compound; case; theory; remark; result
(111) slab in vacuum with 5 cation layers cleaved from bulk cubic HfO₂ (space group P4̄3m); at -3% biaxial strain, bare, held to its symmetry; r2SCAN+rVV10; "not checked against measurements; keeps its phase only while its symmetry is held"; "separation of cation layers 1 and 2 (layer 1 at the face with positive polarization charge) 3.059 Å; separation of cation layers 2 and 3 (layer 1 at the face with positive polarization charge) 3.063 Å; separation of cation layers 3 and 4 (layer 1 at the face with positive polarization charge) 3.056 Å; separation of cation layers 4 and 5 (layer 1 at the face with positive polarization charge) 2.990 Å"
free-standing ZrO₂ slab (parent phase: polar orthorhombic Pca21, orientation: (001), cation layers: 6); polar direction [001], HF taken up on top and bottom (2 each per 27 Å² cell), faces identified by the polarization of the freshly cut slab; r2SCAN+rVV10; "not checked against measurements; the film left that phase as it relaxed, and what it became depends on the search"; "separation of cation layers 1 and 2 (layer 1 at the face with positive polarization charge) 2.801 Å; separation of cation layers 2 and 3 (layer 1 at the face with positive polarization charge) 2.350 Å; separation of cation layers 3 and 4 (layer 1 at the face with positive polarization charge) 2.819 Å; separation of cation layers 4 and 5 (layer 1 at the face with positive polarization charge) 2.351 Å; separation of cation layers 5 and 6 (layer 1 at the face with positive polarization charge) 2.800 Å"
slab model of the monoclinic Hf₀.₅Zr₀.₅O₂ (011) surface (P21/c, free-standing, 8 cation layers); alternating Hf and Zr planes, 2×1 supercell, clean surfaces; r2SCAN+rVV10; not checked against measurements; "cation layer 1–2 spacing (surface layer = 1, avg. of both sides) 1.269 Å; cation layer 2–3 spacing (surface layer = 1, avg. of both sides) 2.273 Å; cation layer 3–4 spacing (surface layer = 1, avg. of both sides) 1.484 Å; cation layer 4–5 spacing (surface layer = 1, avg. of both sides) 2.180 Å"